According to PET-MAD-S 1.6 (machine-learned potential), the (100) surface of AgBiSF2 (Cmcm) (7.6 Å film) has a surface formation energy of 0.25 J m⁻².
According to rMS-RPBEl, the (10-10) surface of YZrP2 (R-3m) (7.7 Å film) (remark: doubtful: it includes the strain energy of another functional's geometry) has a surface formation energy of 1.83 J m⁻².
At the r²SCAN+D3(BJ)-ATM level, the (100) facet of In4AlP3Sb2 (I-4m2) (slab thickness = 4.3 Å) shows a surface formation energy of 0.60 J m⁻².
At the DFT (r2SCAN) level, the (001) surface of AgInSn3 (C2/m) (17.4 Å film) shows a surface formation energy of 0.49 J m⁻².
At the DFT (r2SCAN) level, the (11-20) facet of Cs5CuBi2 (R-3m) (slab thickness = 6.4 Å) shows a surface formation energy of 0.17 J m⁻².
According to hybrid DFT (HSE06), the (100) facet of Nb2Te3 (C2/m) (slab thickness = 12.4 Å) (remark: doubtful: it includes the strain energy of another functional's geometry) has a surface formation energy of 0.01 J m⁻².
According to DFT (PBEsol), the (11-20) surface of KRhTe2 (R3m) (10.2 Å film) has a surface formation energy of 0.58 J m⁻².
At the SOGGA level, the (010) facet of HfRh6Al5 (Cmmm) (slab thickness = 12.6 Å) (remark: doubtful: it includes the strain energy of another functional's geometry) shows a surface formation energy of 2.13 J m⁻².